We ran HSE on Tl2IrBr2Cl4 [#12] and found that its theoretical band gap is 0.40 eV.
We ran HSE on Ca2MnP2 [#72] and found that its theoretical band gap is 1.96 eV.